Simulation summary

According to transition-state theory on HSE06-D3(BJ)//r2SCAN+rVV10, the reaction O-[C4H12NSi]* + Ru(acac)3 → O-Ru(acac)2* + [C4H12NSi]acac (Ru(acac)3 = tris(acetylacetonato)ruthenium) at a full inhibitor layer of bis(dimethylamino)dimethylsilane (bound by SiMe2(NMe2)2 + H* → SiC4H12N* + C2H7N; 0.7 per nm²) on SiOCH, modeled as methylated amorphous SiO$_2$ with 2.8 Si-CH$_3$ and 1.4 OH per nm² (10 Pa gas pressure, 1.45 nm² cell) (remark: not checked against measurements; a higher saddle may lie on the way; crowded by its periodic images; one patch of a glass that a learned potential made; the slab may have a lower form; with estimated vibrations) has a log10 of the site-normalised net rate (s⁻¹) at 150 °C, parallel reactions not considered of -38.2, a log10 of the site-normalised net rate (s⁻¹) at 250 °C, parallel reactions not considered of -31.9 and a log10 of the site-normalised net rate (s⁻¹) at 350 °C, parallel reactions not considered of -27.5.